Computed values

With HSE06, we obtain for tetragonal Fe$_{2}$NiB in I-4 a DOS within ~0.4 eV of E$_{F}$ of 0.326 states/eV per atom, a spin polarisation in the vicinity of the Fermi level of -38.14 % and a maximum local spin moment of 3.130 μ_B. With PBEsol, we obtain for CmPd3 in Pm-3m (+3% uniaxial strain along [110], other dimensions held) a DOS within ~0.4 eV of E$_{F}$ of 0.605 states/eV per atom, a maximum local spin moment of 6.623 μ_B, an energy relative to the unstrained structure of 10.15 meV per atom and a stress along the uniaxial loading direction (positive for tension) of 6.050 GPa.